[evGW0@r2SCAN] Hg4CdMgSe2Te4 (space group C2): calculated minimum direct band gap = 2.471 eV
[DFT-HSE06] Ge7Si (space group P-43m): calculated minimum direct band gap = 1.169 eV
[DD-RSH-CAM] Ga3Ca3Si2SbO14 (space group P321), +1.5% biaxial strain in the (0001) plane: calculated minimum direct band gap = 7.446 eV
[DFT-HSE06] Li2PbSnS2Se2 (space group P2), -1.5% biaxial strain in the (001) plane: calculated minimum direct band gap = 2.673 eV, ΔE vs. the undeformed cell = 1.504 meV/atom, mean in-plane stress σ∥ (positive = tensile) = -0.148 GPa
[revM11] SnZnSSe (space group P63mc), +1% biaxial strain in the (0001) plane, other dimensions held: calculated minimum direct band gap = 5.356 eV
[DFT-r2SCAN] GaInP2 (space group P3m1), +3% biaxial strain in the (0001) plane, other dimensions held: calculated minimum direct band gap = 0.624 eV [expt.: unstrained Ga0.5In0.5P (alloy, F-43m): band gap = 1.85 eV (direct)]
[DFT-HSE06] In2MgSe2Te2 (space group C2): calculated minimum direct band gap = 1.905 eV, GH = 14.36 GPa, Hill-averaged Young's modulus = 36.41 GPa, Poisson's ratio (Voigt–Reuss–Hill average) = 0.268, polycrystalline longitudinal elastic wave velocity vl = 3.052 km s⁻¹, polycrystalline shear wave velocity = 1.719 km s⁻¹
[HSE06+D3(BJ)] Mo2WS6 (space group P-6m2): calculated minimum direct band gap = 1.944 eV
[evGW0@r2SCAN] Hf3ZrO8 (space group Amm2), +2% biaxial strain in the (001) plane: calculated minimum direct band gap = 6.034 eV
[DFT-HSE06] Al5P2As3 (space group I-4m2), at 1 GPa: calculated minimum direct band gap = 2.252 eV, median optical transition energy = 5.599 eV
[r2SCAN+rVV10] SnHf2SSe5 (space group P3m1), +1% biaxial strain in the (0001) plane: calculated minimum direct band gap = 1.446 eV
[DFT (LDA)] InCu2BS4 (space group I-4): calculated minimum direct band gap = 1.130 eV